Computed values

Calculations on scandium-site beryllium in ordered Sc0.125Al0.875N (space group Cm, No. 8) (ordered alloy) with r2SCAN with HSE06 band edges + a polaron self-interaction correction (remark: this method missed its lab check on levels) yield a ZPL of the conduction-band-to-defect transition (initial charge state 0) of 3.82 eV, a Franck-Condon shift d_FC for capture of an electron by a center of charge 0 of 1.05 eV, an average phonon energy ⟨ħω⟩ for electron trapping at a defect of charge 0 of 64 meV, a lower-bound estimate of the Huang–Rhys parameter S for electron trapping in charge state 0 of 16.4, a classical CC-diagram barrier to nonradiative electron trapping by a defect of charge 0 of 1.83 eV and a PL band width W(300 K) for electron capture by the 0 state of 0.66 eV.

With scalar-relativistic MP2, we obtain for an isolated system of one neutral helium atom and one neutral titanium atom (lowest state identified, spin-unrestricted SCF) (remark: unlike r2SCAN's) a net number of unpaired electrons at 0.25 Å of 2, a net number of unpaired electrons at 0.3 Å of 2, a net number of unpaired electrons at 0.35 Å of 2, a net number of unpaired electrons at 1.1 Å of 2, a net number of unpaired electrons at 1.2 Å of 2 and a net number of unpaired electrons at 1.3 Å of 2.

With r2SCAN, we obtain for one Cl atom replacing one O atom in amorphous In-Ga-Zn oxide (In:Ga:Zn atomic ratio 2:3:1) (O site originally coordinated by two Ga (1.85, 2.02 Å) and one In (2.09 Å), Fermi level at the CBM, referenced to ½Cl2 and ½O2) (remark: a learned potential made the glass; not checked against measurements; one site in one model) a formation energy at charge +1 of 1.13 eV.

Calculations on the gas-phase reaction CoCl2(PMe3) → CoCl2 + PMe3 with PBE0-D3(BJ) (remark: this method missed its lab check; a ground state's spin is unsure) yield a DH_298 (bond dissociation enthalpy) of 131.7 kJ/mol and an entropy of reaction at 298 K and 1 bar of 127 J/(mol K).

Calculations on the reaction CH2CN* → CH2* + CN* on Ni/Si-terminated NiSi(111) with optB88-vdW//rev-vdW-DF2 (remark: the same calculation in rev-vdW-DF2 missed its lab check) yield an activation energy from the adsorbed reactant of 2.00 eV.

Calculations on the second intermediate in the aqueous oxidation of the Ge-Si bond of GeH(OH)2-SiH3 (a cluster model of SiGe) by H2O2 (3 further explicit waters, etchant at 1 mol/L, multistep oxidation; at this point: with the bond broken and nothing in its place) with B3LYP-D4/C-PCM yield a d(Ge–Si) for the bond to the leaving group of 4.407 Å.

Calculations on the initial uptake of PH3 with no inhibitor on Ge(100)-(2×1), with one H on each dimer atom versus amorphous SiO2 with 4.1 OH per nm² (precursor at 10 Pa) with transition-state theory on rev-vdW-DF2//r2SCAN+rVV10 (no better than guessing on published processes) (remark: this method missed its lab check on sticking probabilities; first steps on ideal surfaces, not a film's selectivity; one patch of a glass that a learned potential made; the limits are for a further step that takes 1 s or no time; the slab has a lower form; this approach missed its lab check on selectivity) yield a lower limit of the log10 uptake rate ratio (H-terminated Ge/SiO2) at 400 °C of 1.6, a lower limit of the log10 uptake rate ratio (H-terminated Ge/SiO2) at 500 °C of 1.4, a lower limit of the log10 uptake rate ratio (H-terminated Ge/SiO2) at 600 °C of 1.2, a log10 uptake rate ratio (H-terminated Ge/SiO2, 400 °C, upper bound) of 10.3, a log10 uptake rate ratio (H-terminated Ge/SiO2, 500 °C, upper bound) of 9.1 and a log10 uptake rate ratio (H-terminated Ge/SiO2, 600 °C, upper bound) of 8.2.

With optB86b-vdW, we obtain for an antiparallel bilayer of MoS2 in AbA BaB stacking (anion positions in capital letters, lowest atomic plane first) (remark: not checked against measurements) a VBM relative to the vacuum level above of -5.702 eV and an E_CBM − E_vac (top side) of -4.412 eV.